Calculated properties

r²SCAN gives an O vacancy with added S near the interface of amorphous SiO2 on amorphous InGaZnO4 (1.3 Å into the amorphous InGaZnO4 from interface 1) (remark: one site in one model; the glass itself may hold the carrier; includes a wider rearrangement of the stack; the same calculation in HSE06 missed its lab check) a defect level (+4/+2) above E$_{V}$ of a-InGaZnO$_{4}$ of 0.73 eV and a defect level (+2/0) above E$_{V}$ of a-InGaZnO$_{4}$ of 0.90 eV.
TASK predicts that an O vacancy with 2 neighboring O replaced by 2 N, near the a-Al$_{2}$O$_{3}$/a-InGaZnO$_{4}$ interface (0.4 Å into the a-Al$_{2}$O$_{3}$ from interface 2) (remark: one site in one model; a nearby site is lower; a lower state of another sort isn't counted; includes a wider rearrangement of the stack; an unsure charge correction; the same calculation in HSE06 missed its lab check) has a defect level (+4/+3) above E$_{V}$ of a-InGaZnO$_{4}$ of 1.01 eV.